First-principles data

According to transition-state theory on ωB97M-V//r2SCAN+rVV10, the reaction O-[C3H9Si]* + AlEt3 → O-AlEt2* + [C3H9Si]Et (AlEt3 = triethylaluminium) at a full inhibitor layer of (dimethylamino)trimethylsilane (bound by SiMe3(NMe2) + H* → SiC3H9* + C2H7N; 2.8 per nm²) on amorphous SiO2 with 4.1 OH per 100 Å² of surface (1.45 nm² periodic slab, gas held at 10 Pa) (remark: not checked against measurements; one patch of a glass that a learned potential made; the slab has a lower form; with estimated vibrations) has a log10 of the net rate per site in s⁻¹, ignoring competing reactions (150 °C) of -16.9, a log10 of the net rate per site in s⁻¹, ignoring competing reactions (250 °C) of -14.3 and a log10 of the net rate per site in s⁻¹, ignoring competing reactions (350 °C) of -12.6.
According to transition-state theory on rev-vdW-DF2//r2SCAN+rVV10, the reaction [C4H9S]* + RuCp2 → C5H5* + [C4H9S]Ru(C5H5) (RuCp2 = bis(cyclopentadienyl)ruthenium) at a full inhibitor layer of butanethiol (bound by BuSH → C4H9S* + ½ H2; 5.7 per nm²), less one molecule per cell, on clean (0001) facet of Ru (1.57 nm² periodic slab, gas held at 10 Pa) (remark: not checked against measurements; from a constrained structure, not a true saddle; includes a rearrangement of the surface; the final products' energy is unknown; the top may be a constrained point on the way into the layer; with estimated vibrations) has a log10 of the net rate per site in s⁻¹, ignoring competing reactions (150 °C) of -27.6, a log10 of the net rate per site in s⁻¹, ignoring competing reactions (250 °C) of -22.4 and a log10 of the net rate per site in s⁻¹, ignoring competing reactions (350 °C) of -18.8.
At the transition-state theory on rev-vdW-DF2//r2SCAN+rVV10 level, the reaction RuO4 → RuO4* (in which the surface's Si-N bond parts) at a full inhibitor layer of 1,2,4-triazole (bound by triazole + NH2* → C2H2N3* + NH3; 3.4 per nm²) on a-Si3N4 surface bearing 4.3 NH2 groups and 4.3 NH groups per nm² (1.16 nm² periodic slab, gas held at 10 Pa) (remark: not checked against measurements; a structure isn't fully relaxed; from a constrained structure, not a true saddle; its edge-sharing tetrahedra may be unusually reactive; one patch of a glass that a learned potential made; the final products' energy is unknown; the slab has a lower form; with estimated vibrations) shows a log10 of the net rate per site in s⁻¹, ignoring competing reactions (150 °C) of -34.5, a log10 of the net rate per site in s⁻¹, ignoring competing reactions (250 °C) of -27.8 and a log10 of the net rate per site in s⁻¹, ignoring competing reactions (350 °C) of -23.2.
According to transition-state theory on ωB97M-V//r2SCAN+rVV10, the reaction O-H* + HfCl4 → O-HfCl3* + HCl at a full inhibitor layer of acetylacetone (enol) (bound by Hacac + OH* → C5H7O2* + H2O; 3.6 per nm²) on amorphous Al2O3 with 7.2 OH per 100 Å² of surface (1.11 nm² periodic slab, gas held at 10 Pa) (remark: not checked against measurements; one patch of a glass that a learned potential made; the slab has a lower form; with estimated vibrations) has a log10 of the net rate per site in s⁻¹, ignoring competing reactions (150 °C) of -12.6, a log10 of the net rate per site in s⁻¹, ignoring competing reactions (250 °C) of -7.7 and a log10 of the net rate per site in s⁻¹, ignoring competing reactions (350 °C) of -4.5.